GaPd14Mg (P4/mmm) | r2SCAN meta-GGA | unscreened plasma energy of free electrons 4.66 eV | least unscreened plasma energy over polarisations 4.21 eV | plasmonic quality −ε1/ε2 at 633 nm 0.69 | sunlight absorbed by an opaque piece 29 % | daylight through a 10 nm film 24 % | width of hyperbolic range 0.00 eV
GaPdCu2 (P4/mmm) | r2SCAN meta-GGA | shear modulus 43.9 GPa | Young's modulus 121 GPa | Poisson ratio 0.37 | density 9.68 g/cm³ | hydrostatic bulk modulus 160 GPa | universal anisotropy index 2.3
UY2K2S6 (C2/m) | r2SCAN+rVV10 | energy of formation -2.07 eV/atom
SrCaPtAg (Amm2) | r2SCAN meta-GGA | plasma frequency 4.09 eV | rms Fermi velocity 6.61 ×10⁵ m/s | resistivity times mean free path 20.8 ×10⁻¹⁶ Ω m² | lowest plasma frequency 3.25 eV | highest plasma frequency 4.89 eV | resistivity times mean free path along best axis 15.6 ×10⁻¹⁶ Ω m²
NiCoLaAs2 (P4/nmm) | r2SCAN meta-GGA | interband ε2 (3 eV) 12 | interband ε2 (5 eV) 8.5
InScLu (P63/mmc) | r2SCAN meta-GGA | width of hyperbolic range 0.00 eV | mean interband ε2 from 800 to 2500 nm 25
GaRu4Ti3 (Pmmm) | r2SCAN meta-GGA | mean interband ε2 from 800 to 2500 nm 14
PuK2O3 (C2/m) | r2SCAN meta-GGA | energy above hull 0.0 meV/atom | cohesive energy 4.80 eV/atom | density 5.95 g/cm³ | formation energy with spin-orbit coupling -2.578 eV/atom